Calculated properties

HfZrSi2O8 (I-4, No. 82), +1.2% biaxial strain parallel to (001) | PET-OMat-S (machine-learned potential) | average lattice thermal conductivity at 300 K 9.703 W/m·K | in-plane (⊥ c) lattice thermal conductivity at 300 K 11.29 W/m·K | κph ∥ c at 300 K 6.535 W/m·K | mean phonon thermal conductivity κph at 300 K, excluding phonon-isotope scattering 9.785 W/m·K